Computed values

Compound, System, Theory, Remark, Result
gallium(III) arsenide, "antisite Ga on the As sublattice adjacent to a vacant As site, total spin moment of 0 μB in the +1 charge state and 1 μB in the 0 charge state, with a metastable structure in the 0 charge state", HISS, such values missed their lab check, free-to-bound emission linewidth at 0 K (electron capture in charge state +1) 0.19 eV; emission linewidth at 0 K for hole capture by the 0 charge state 0.12 eV
Hf on Si's site near the interface of Si4O5N2 on Si(001), "1.7 Å into the amorphous Si4O5N2 from interface 2, at a site bonded to 1 N + 3 O, Fermi level at the VBM of Si, against hcp Hf and Si", r2SCAN, one site in one model; not checked against measurements, defect formation energy E_f for q = 0 -0.18 eV